DFT results

1. Se6SnVZr (Cm), isolated sheet, layer count 1: HSE06+D3(BJ) computed band gap 0.0 eV
2. AuC2Cr4Ga (P-6m2): HSE computed band gap 0.0 eV
3. ordered PbSnS1.5Se0.5 (P4mm), (110) facet, 5.9 Å thick film: DFT-LDA computed band gap 1.5 eV
4. CN2NbTi2 (I4mm), (110) facet, 6.4 Å thick film: HSE12+SOC computed band gap 0.0 eV
5. AgAlO8Se2 (C2/m): DFT-LDA computed band gap 1.9 eV
6. CSc2 (P-3m1), (11-20) facet, 6.6 Å thick film: HSE computed band gap 0.0 eV
7. CoRh (I41/amd), (110) facet, 5.1 Å thick film: GGA-PBEsol computed band gap 0.0 eV
8. Hf2Zr4GaSb2 (Amm2): optB86b-vdW computed band gap 0.0 eV